Calculated properties

We ran PBEsol on alpha-BeSO4 (pressurized to 4.5 GPa) and found that its volume strain εV is -11.52 %. When Cd4 S6 Se1 Zn3 [R3m, #160] (pressurized to 1 GPa) is calculated with HSE06, the volume strain εV is -1.548 %. When the gold copper gallium oxide AuCuGa2O4 [P-6m2, #187] (pressurized to 8 GPa) is calculated with HSE06, the volume strain εV is -4.268 %. We ran r2SCAN on WPt5 intermetallic [P-62m, #189] (pressurized to 6 GPa) and found that its volume strain εV is -1.929 %. We ran r2SCAN on Ag1 Cu2 Sb1 Te4 [I-42m, #121] (pressurized to 2 GPa) and found that its volume strain εV is -3.616 %. We ran HSE06+D3 on Cu2SnBr6 [R-3] (at 2 GPa) and found that its volume strain εV is -11.00 %. We ran HSE06 on Cs2YbCl4 [I4/mmm] (at 3 GPa) and found that its volume strain εV is -11.64 %. We ran r2SCAN on Ga4AlN5 [I-4m2] (at 4 GPa) and found that its volume strain εV is -1.913 %. We ran r2SCAN on Cd1 Pb4 S1 Te4 [R-3m, #166] (pressurized to 4 GPa) and found that its volume strain εV is -6.997 %. We ran r2SCAN on O3 S1 Zn4 [I-42m, #121] (pressurized to 4 GPa) and found that its volume strain εV is -2.924 %. When ordered Sc0.5Al0.5N [P3m1, #156] (pressurized to 2.5 GPa) is calculated with r2SCAN, the volume strain εV is -1.429 %. When Pb4 S2 Se1 Te1 [I-4m2, #119] (pressurized to 1.5 GPa) is calculated with HSE06, the volume strain εV is -2.770 %. When the barium chromium fluoride BaCrF6 [R-3m, #166] (pressurized to 12 GPa) is calculated with r2SCAN, the volume strain εV is -12.54 %. We ran r2SCAN on the barium magnesium nitride BaMg2N2 [P-3m1, #164] (pressurized to 3 GPa) and found that its volume strain εV is -2.982 %. When Hf1 O8 Si1 Zr2 [I-42m, #121] (pressurized to 20 GPa) is calculated with r2SCAN, the volume strain εV is -7.096 %. We ran r2SCAN on GeSi2 [I41/amd] (at 1.5 GPa) and found that its volume strain εV is -1.613 %.